DFT results

[PBEsol] ScRh2In in Fm-3m: electrical resistivity of a square nanowire 8 nm wide at 300 K (with SOC) = 59.5 μΩ·cm
[PBEsol] Hf2BeB in Amm2: electrical resistivity of a square nanowire 8 nm wide at 300 K (with SOC) = 35.5 μΩ·cm
[PBEsol] columbite iridium oxide: electrical resistivity of a square nanowire 8 nm wide at 300 K (with SOC) = 45.7 μΩ·cm
[PBEsol] CsAu2In3 in R-3m: electrical resistivity of a square nanowire 8 nm wide at 300 K (with SOC) = 35.6 μΩ·cm